Al1 B1 Ga2 P4 (space group Amm2), -3% uniaxial strain parallel to [010]; r2SCAN+D4 (remark: doubtful); average electronic part of the relative permittivity: 9.252; directionally averaged long-wavelength refractive index: 3.042